Computed values

According to r2SCAN+D4, orthorhombic O5STi (No. 36) (window: 700 950) has a position of the strongest Raman peak between 700 and 950 cm⁻¹ of 869 cm^-1, a Raman scattering efficiency of the strongest peak in the 700–950 cm⁻¹ range of 10.3 10⁻⁹ per cm and steradian, a total Raman efficiency S_tot in the 700–950 cm⁻¹ window without LO lines of 10.3 10⁻⁹ per cm and steradian, an integrated intensity of the strongest Raman peak between 700 and 950 cm⁻¹ relative to the total above 50 cm⁻¹ (LO modes excluded) of 0.0 % and a maximum phonon frequency ω_max at the Gamma point (no NAC) of 1215 cm^-1.